Simulation summary

At the r²SCAN+rVV10 level, TiNb4 [C2/m] (+1.6% uniaxial strain along [100]) shows a density of states N(E) averaged over approximately E_F ± 0.2 eV of 1.306 states/eV per atom.

At the mBEEF level, Ba2FePbS6 [P4/mmm] shows a density of states N(E) averaged over approximately E_F ± 0.2 eV of 0.501 states/eV per atom, a spin polarisation of the electronic states near the Fermi level of -28.56 % and a largest local magnetic moment (spin contribution) of 3.050 Bohr magnetons.

According to WC, NiPt8 [I4/mmm] has a density of states N(E) averaged over approximately E_F ± 0.2 eV of 1.598 states/eV per atom, a spin polarisation of the electronic states near the Fermi level of -29.65 % and a largest local magnetic moment (spin contribution) of 0.841 Bohr magnetons.

According to r2SCAN meta-GGA, Sn2Ru [Fm-3m] has a density of states N(E) averaged over approximately E_F ± 0.2 eV of 0.809 states/eV per atom, a Fermi velocity averaged over the Fermi surface of 5.483 10⁵ m/s, a G_H of 27.91 GPa, an isotropic Young's modulus in the Voigt–Reuss–Hill (VRH) scheme of 77.59 GPa, a single-crystal elastic constant C11 of 157.8 GPa and a single-crystal elastic constant C12 of 97.00 GPa.